At the r²SCAN level, Ba5Sr3 (Cmmm) shows a C11 of 12.7 GPa, a C12 of 8.2 GPa, a C13 of 7.0 GPa, a C22 of 20.2 GPa, a C23 of 0.3 GPa and a C33 of 21.3 GPa.
According to r²SCAN, monoclinic bismuth arsenate (No. 14) has a C44 of 46.8 GPa, a C55 of 35.7 GPa, a C66 of 39.5 GPa, a C15 of -1.5 GPa, a C25 of -12.7 GPa and a C35 of -11.1 GPa.
At the r²SCAN level, monoclinic KAsOF4 (No. 14) shows a C44 of 12.3 GPa, a C55 of 8.7 GPa, a C66 of 17.2 GPa, a C15 of -0.2 GPa, a C25 of -4.9 GPa and a C35 of 1.1 GPa.
According to r²SCAN, tetragonal Ni9FeCr2 (No. 123) has a C11 of 280 GPa, a C12 of 149 GPa, a C13 of 155 GPa, a C33 of 288 GPa, a C44 of 147 GPa and a C66 of 143 GPa.
At the r²SCAN level, orthorhombic Ni3ScB2 (No. 74) shows a C44 of 115 GPa, a C55 of 143 GPa and a C66 of 90.9 GPa.
According to r²SCAN, monoclinic AuPd6La2B (No. 12) has a C46 of -22.0 GPa.
At the r²SCAN level, orthorhombic Sn2Lu (No. 63) shows a C44 of 42.1 GPa, a C55 of 64.8 GPa and a C66 of 39.0 GPa.
According to r²SCAN, orthorhombic Ga4YLa2 (No. 71) has a C44 of 28.8 GPa, a C55 of 32.1 GPa and a C66 of 39.3 GPa.